compound  symmetry  case  functional  remark  result
1,2,4-triazole adsorbed on hydroxylated monoclinic ZrO2(-111), with 4.5 bridging OH per nm²  -  associative (non-dissociative) adsorption at 0.75 nm⁻²  RPBE-D3//r2SCAN+rVV10  not checked against measurements  E_ad (negative values indicate attraction to the surface) -1.23 eV
diamond-cubic Ge  Fd-3m  interstitial Zn, in the lowest form on its migration path  HSE06 hybrid DFT  the same calculation in r2SCAN missed its lab check  V_rel (q = +2, E_F = VBM) 17.0 Å3; relaxation volume at charge +2, Fermi level at the bottom of the conduction band 33.2 Å3
YCI  C2/m  after r2SCAN structural relaxation, unit cell with b < a < c  HSE06 hybrid DFT  without dispersion, so weakly bound layers or chains may lie too far apart  ρ_0λ from the directionally averaged conductivity in the constant-mean-free-path approximation 43.2 ×10⁻¹⁶ Ω m²
zinc-blende SiGe  F-43m  Sb on Si's site next to a vacancy of Ge, an ordered alloy, net spin 1 μB at charge 0 and 0 μB at charge -1  HSE06 hybrid DFT  the same atoms are lower as another defect; may be a broken-symmetry spin state; it has rearranged away from the named sites; a lower electronic state was found; such values missed their lab check  ΔE_rel at q = 0, initial geometry q = -1 0.38 eV; ΔE_rel at q = -1, initial geometry q = 0 0.12 eV
α-As2Te3  -  Ta replacing As, 4i lattice site, nearest-neighbour shell of 6 Te atoms, mean separation 2.87 Å  r2SCAN+rVV10  this charge state isn't settled  shortest Ta–Te bond length, q = +2 2.63 Å; displacement of Ta from the lattice site in charge state +2 0.06 Å; shortest Ta–As bond length, q = 0 2.73 Å; displacement of Ta from the lattice site in charge state 0 0.56 Å; shortest Ta–As bond length, q = -1 2.68 Å; displacement of Ta from the lattice site in charge state -1 0.55 Å
Ge3≡Ge• dangling bond near the SiO2/Ge(001) interface  -  0.7 Å into the Ge from interface 1, total charge 0, reaction: Ge• + H2O → Ge-OH + H  r2SCAN meta-GGA  one path at one site in one model; a route with other bond changes is lower; the released atom ends up bonded, not free; an end point may not be fully relaxed; more than one step, with one saddle converged; the path dips below its end; only H's modes are counted; not checked against measurements  ZPE correction to the forward barrier (H) -0.184 eV; zero-point energy correction to the forward activation energy, with deuterium -0.130 eV; zero-point vibrational energy correction to the reverse activation barrier, ordinary hydrogen (¹H) -0.078 eV; ZPE correction to the reverse activation energy (D) -0.055 eV; zero-point energy contribution to ΔE of reaction, with hydrogen -0.107 eV; ZPE correction to ΔE_rxn with D in place of H -0.075 eV
tetragonal (P42/nmc) ZrO2 doped with 6.25 at.% Ge (cation basis)  -  ε_xx = ε_yy = -2% referred to the polar phase's (111) plane, this phase's own lowest-energy orientation, one SQS realization, Zr30Ge2O64  DFT-LDA  not checked against measurements  pseudocubic short-axis length 5.005 Å; intermediate pseudocubic lattice parameter 5.012 Å; longest cell edge in the pseudocubic setting 5.149 Å
P-4m2 phase of Si3Ge in which tellurium substitutes for 12.5% of the germanium atoms (1.5×10²¹ dopants per cm³)  -  ordered alloy, periodic dopants in charge state q = 0, undoped lattice parameters from r2SCAN, w/o SOC  LAK on r2SCAN geometries  not checked against measurements; the Fermi level is uncertain; the sampled k-points may miss some valleys  Fermi energy measured from the bottom of the conduction band 0.841 eV
tetragonal (P42/nmc) HfO2 with Si on 12.5% of the cation sites  -  stress-free, one quasi-random Hf28Si4O64 cell  DFT (PBEsol)  not checked against measurements; the tetragonal cell is distorted, and is tetragonal only on average  pseudocubic short-axis length 5.001 Å; intermediate pseudocubic lattice parameter 5.029 Å; longest cell edge in the pseudocubic setting 5.217 Å
α-Al2O3  R-3c  Be on Al's site, charge -1, Be relaxed off the site, no free-carrier scattering, 1e20 defects/cm³, averaged over directions  PBEsol (partly with r2SCAN force constants) + T-matrix and Boltzmann transport  the same calculation in r2SCAN missed its lab check on dopants that give free carriers; the defect's scattering is probably a little low  lattice thermal conductivity κ_L at 200 K 56.0 W/m·K; lattice thermal conductivity κ_L at 400 K 22.6 W/m·K; lattice thermal conductivity κ_L at 600 K 14.8 W/m·K
4H-SiC  -  Fe interstitial, M_tot = 0 μ_B at q = +2, M_tot = 1 μ_B at q = +1, metastable state at q = +1  HISS  a lower electronic state was found; such values missed their lab check  emission FWHM at 0 K for electron capture in charge state +2 0.43 eV; spectral width of the emission at T = 0 K (h⁺ capture, initial q = +1) 0.45 eV
cubic In2O3  -  Fe replacing In, charge +2, spin 3/2, on the In site with 6 O at a mean 2.18 Å, about S6 symmetry, nucleus: O with 1 Fe at 1.91 Å and 3 In at 2.25 to 2.33 Å, 1.91 Å from the atom with the most spin, mean of 6 alike  r2SCAN on HSE06 geometries  -  e²qQ/h for ¹⁷O -5.86 MHz; net spin within the atom's Voronoi cell 0.011 electrons
reaction 1/2 [CoCl2]2(g) → Co(s) + Cl2(g)  -  -  ωB97M-V with measured sublimation enthalpies  this method missed its lab check  reaction enthalpy at 298 K 1.66 eV
amorphous InGaZnO4 with 6.9 OH groups per square nanometer  -  reaction O-Sn(OMe)3* + H2O → O-Sn(OH)(OMe)2* + MeOH (co-reactant's ligand exchange; following O-H* + Sn(OMe)4 → O-Sn(OMe)3* + MeOH; the grafted Sn is bonded to one O and one OH of the surface), 1.16 nm² slab cell  rev-vdW-DF2//r2SCAN+rVV10  r2SCAN+rVV10 missed its lab check on barriers; a higher saddle may lie on the way; one patch of a glass that a learned potential made; the barrier may be largely the molecule's release from another site  E_a from the adsorbed state 0.95 eV; transition-state energy relative to the separated reactants -0.04 eV; reverse activation energy from the adsorbed products 0.55 eV; energetic span δE, max(E_j − E_i) with state j after state i, desorption included 1.19 eV
rutile TiO2 codoped with 1 Ga_Ti and 1 Ta_Ti per 8 f.u.  -  lowest-energy configuration in the search, zero-stress geometry, symmetry Cm, a ≤ b along the parent rutile axes  PBEsol on r2SCAN+rVV10 geometries  this method missed its lab check  ion-clamped dielectric constant in the a direction 6.61; high-frequency dielectric constant along b 6.61; high-frequency relative permittivity parallel to the c axis 7.67
amorphous HfO2 with 6.7 OH per nm²  -  reaction O-H* + HfCp(NMe2)3 → O-Hf(C5H5)(NMe2)2* + HNMe2 (HfCp(NMe2)3 = (cyclopentadienyl)tris(dimethylamido)hafnium) at a full inhibitor layer of isopropanol (bound by iPrOH + OH* → C3H7O* + H2O; 5.0 per nm²), 1.19 nm² cell, gas at 10 Pa  transition-state theory on r2SCAN+rVV10  not checked against measurements; a surface atom is drawn up, over an unknown barrier; from a constrained structure, not a true saddle; one patch of a glass that a learned potential made; the final products' energy is unknown; with estimated vibrations  log10 of the net turnover frequency in s⁻¹ at 150 °C, neglecting competing reactions -75.5; log10 of the net turnover frequency in s⁻¹ at 250 °C, neglecting competing reactions -62.5; log10 of the net turnover frequency in s⁻¹ at 350 °C, neglecting competing reactions -53.6